{"compound": "MgTl2SiTeSe3", "space_group": "Cm", "method": "HSEsol", "hole mass (harmonic mean over directions) [m_e]": 0.533}
{"compound": "SnHg3S4", "space_group": "I-42m", "method": "r²SCAN+SOC", "remark": "doubtful", "hole mass (harmonic mean over directions) [m_e]": 0.928}
{"compound": "ordered Cs0.2Rb0.8Br", "space_group": "Immm", "method": "LDA", "hole mass (harmonic mean over directions) [m_e]": 1.404}
{"compound": "In2SeS", "space_group": "Pmn21", "method": "GGA-PBEsol", "remark": "doubtful: it relaxed to a cell whose proportions differ from the given one's by over 8%", "hole mass (harmonic mean over directions) [m_e]": 0.290, "shear modulus (Hill average) [GPa]": 19.96, "Young's modulus (Hill average) [GPa]": 49.79, "Poisson's ratio (Hill average)": 0.247, "longitudinal speed of sound in a polycrystal [km/s]": 3.199}
{"compound": "CaYO2Cl", "space_group": "C2/m", "method": "LDA", "remark": "doubtful", "hole mass (harmonic mean over directions) [m_e]": 1.583}
{"compound": "Cs2KInBr4", "space_group": "I4/mmm", "method": "GGA-PBEsol", "hole mass (harmonic mean over directions) [m_e]": 0.562, "shear modulus (Hill average) [GPa]": 6.09, "Young's modulus (Hill average) [GPa]": 16.05, "elastic constant C11 [GPa]": 34.96, "elastic constant C12 [GPa]": 4.95, "elastic constant C13 [GPa]": 4.81}
{"compound": "SnCdHg2S4", "space_group": "I-4", "method": "LDA", "hole mass (harmonic mean over directions) [m_e]": 0.928}
{"compound": "PbMn2Br6", "space_group": "C2/m", "system": "ultrathin sheet, 1 ML", "method": "HISS", "remark": "doubtful", "hole mass (harmonic mean over directions) [m_e]": 1.794}
{"compound": "FrLiAg2S2", "space_group": "C2/m", "method": "WC", "hole mass (harmonic mean over directions) [m_e]": 0.786}
{"compound": "Pb3S2Se", "space_group": "Immm", "method": "optPBE-vdW", "remark": "doubtful", "hole mass (harmonic mean over directions) [m_e]": 0.138}
{"compound": "Ra2ZrO4", "space_group": "I4/mmm", "method": "r²SCAN+rVV10", "hole mass (harmonic mean over directions) [m_e]": 1.256}
{"compound": "PbGeSn2Se3Te", "space_group": "Amm2", "method": "LDA", "remark": "doubtful", "hole mass (harmonic mean over directions) [m_e]": 0.124}